Simulation summary

We ran HSE06 on AlGa3PAs2Sb (P1) (remark: doubtful) and found that its electron effective mass is 0.12 electron masses.

When Ba2CaMg3 (No. 123) is calculated with r²SCAN, the lattice constant a is 4.219 Å and the lattice constant c is 12.88 Å.

We ran rVV10 on MnC2O6 (No. 148) and found that its largest spin moment on one atom is 2.565 μB.

When a neutral rhodium-on-aluminum antisite defect in Hf3RhCoCuAl3 (No. 174) (27-atom cell) is calculated with r2SCAN+SOC, the density of states within about 0.4 eV of the Fermi level is 0.476 states/eV per atom.

When gallium substituting for zinc (5-fold site) in Ca3Cu3Zn8 (No. 12) (1 in 16) is calculated with r²SCAN, the lattice constant a is 13.26 Å, the lattice constant b is 9.093 Å, the lattice constant c is 4.280 Å, the mean distance from the doped site to its 5 nearest neighbours is 2.614 Å and the change in volume per atom is 0.038 %.

We ran vdW-DF3-opt1 on germanium substituting for gallium in Sr3TaGa2O9 (No. 164) (1 in 4) (remark: doubtful: it includes the strain energy of another functional's geometry) and found that its substitution energy is -1.37 eV.

When Ag2Au6Al (No. 71) is calculated with PET-OMAD-S (machine-learned potential) (remark: doubtful: the cell and its end members may not have kept one structure), the energy of mixing from Ag8Al and Au8Al in the I4/mmm structure is -29.59 meV/atom.

When a neutral vacant barium site in Ba2GaAl4Si3 (No. 115) (30-atom cell, from the pure elements) is calculated with MACE-MPA-0 (machine-learned potential), the formation energy is 2.25 eV.

When a neutral gallium-on-cobalt antisite defect in ZrCoGa2 (No. 63) (32-atom cell, from the pure elements) is calculated with PBEsol, the formation energy is 0.52 eV.

When the (10-11) surface of Ti4C (No. 166) (7.7 Å film) is calculated with vdW-DF-cx, the work function is 2.62 eV.

We ran r2SCAN+D3(BJ) on an atomically thin sheet of NbSn2S4Se2 (No. 12) (1 layer) and found that its cleavage energy is 0.31 J/m².

When Zn3HgSe2Te2 (Cm) is calculated with PBEsol, the hole mass (harmonic mean over directions) is 0.122 m_e and the energy of mixing from Hg2SeTe and Zn2SeTe in the I-42m structure is 8.356 meV/atom.

We ran TASK on InMn2GaO6 (No. 146) and found that its largest spin moment on one atom is 4.396 μB.

When Pt2AgS3 (P-3m1) is calculated with LDA (remark: doubtful: the gap is so narrow that the bands may be crossed or inverted), the calculated band gap is 0.10 eV.

We ran optPBE-vdW on Cd5HgS3TeSe2 (Cm) (remark: doubtful: it includes the strain energy of another functional's geometry) and found that its energy of mixing from Cd5HgS3Te3 and Cd5HgS3Se3 in the Cm structure is 8.596 meV/atom.

When a neutral Co-on-Br antisite in H4CoO2Br2 (C2/m) (27-atom cell) is calculated with HSE06, the calculated gap between filled and empty levels is 2.160 eV, the net spin moment of the cell is 11 μB and the largest spin moment on one atom is 2.626 μB.